{"compound": "paracelsian (barium aluminosilicate)", "method": "r²SCAN", "rigidity modulus [GPa]": 39, "modulus of elasticity [GPa]": 98, "experimental value": "BaAl2Si2O8 (celsian, C2/c): Young's modulus = 100 GPa (298 K, flexure modulus)"}
{"compound": "BSe", "space_group": "P63mc", "method": "DD-RSH-CAM", "calculated E_g (DD-RSH-CAM) [eV]": 2.69}
{"compound": "NbRbB2O6", "space_group": "Pc", "method": "r²SCAN", "net magnetic moment μ [μ_B/atom]": 0.0}
{"compound": "Co2Ge3", "space_group": "C2/c", "method": "r²SCAN", "rigidity modulus [GPa]": 66, "modulus of elasticity [GPa]": 169}
{"compound": "La29As24Te4Se3", "space_group": "I4/mmm", "method": "r²SCAN+rVV10", "V/N [Å3/atom]": 30}
{"compound": "AuTa3C2", "space_group": "P-3m1", "system": "(0001) facet", "method": "PBEsol", "E_surf [J m⁻²]": 1.2}
{"compound": "rhombohedral perovskite AlBiO3", "system": "interstitial argon atom", "method": "the study of a defect (r²SCAN, against HSE06's band edges)", "defect formation energy for a midgap Fermi level, minimized over the allowed atomic chemical potentials [eV]": 8.51, "energy to form the interstitial from its elemental reservoir at a mid-gap Fermi level [eV]": 8.51}
{"compound": "CuTmO2", "space_group": "P2/c", "method": "r²SCAN", "formation energy [eV/atom]": -2.7}
{"compound": "Ni(NO3)2 (nickel nitrate)", "space_group": "C2/c", "method": "r²SCAN+U+rVV10", "rigidity modulus [GPa]": 8, "modulus of elasticity [GPa]": 22}
{"compound": "Th2GeTe", "space_group": "R-3m", "method": "r²SCAN", "formation energy [eV/atom]": -1.2}
{"compound": "Sn2RuSc6", "space_group": "P-62m", "method": "r²SCAN", "calculated density [g/cc]": 4.98, "decomposition energy ΔE_d (compound minus competing phases) [meV atom⁻¹]": 32, "crystal binding energy relative to isolated atoms [eV/atom]": 4.69, "D(E_F) [per eV per atom]": 0.46}
{"compound": "CaSrBaH4Cl2", "space_group": "I4mm", "method": "r²SCAN+U ΔSCF, scaled to measurement", "predicted lowest Ce³⁺ 4f → 5d excitation energy [eV]": 2.02}
{"compound": "Al3FeZr2", "space_group": "R-3m", "method": "r²SCAN", "calculated density [g/cc]": 5.21, "decomposition energy ΔE_d (compound minus competing phases) [meV atom⁻¹]": 6, "crystal binding energy relative to isolated atoms [eV/atom]": 4.97, "D(E_F) [per eV per atom]": 0.74}
{"compound": "Zr5C4N", "space_group": "I4/m", "method": "r²SCAN", "net magnetic moment μ [μ_B/atom]": 0.0}
{"compound": "NiCoThH2", "space_group": "P63/mmc", "method": "r²SCAN", "net magnetic moment μ [μ_B/atom]": 0.0}
{"compound": "Ni18Fe3Li2B6", "space_group": "R-3m", "system": "(0001) facet", "method": "r²SCAN", "remark": "on the FeNi6 side of (0001), with the saddle 0.25 eV below the gas", "r2SCAN activation energy for H2O dissociation from the gas phase [eV]": 0.00}